Calculated properties

Task: estimate the r2SCAN+rVV10 result for the AlBa2S5Sb (100) surface (Pnma).
Answer: specific surface energy 0.48 J/m^2